With r2SCAN+rVV10, we obtain for bilayer SiP a work of separation W_sep of 0.253 J/m², an interlayer shear stiffness of 17.8 GPa/nm and an interlayer gap between outermost atomic planes of 2.27 angstrom.
With r2SCAN+rVV10, we obtain for the SrO(001)/Au(001) interface (remark: this method failed a lab check: a work of adhesion's change between two substrates) a W_sep of 0.880 J/m², an interfacial work of adhesion (bounded above by 2γ of the metal) of 0.881 J/m² and a wetting angle of 112 degrees.
With r2SCAN+rVV10, we obtain for SrIn2P2(10-10) [P63/mmc] covered by SnS(100) [Pnma] a W_sep of 0.396 J/m², a shortest interatomic distance across the interface of 2.78 angstrom and an interfacial dipole of 0.0720 eV.
Calculations on LiPd(10-10) [P-6m2] covered by Cu(111) [Fm-3m] with r2SCAN+rVV10 yield a W_sep of 3.10 J/m², a shortest interatomic distance across the interface of 2.40 angstrom and a contact potential difference of 0.308 eV.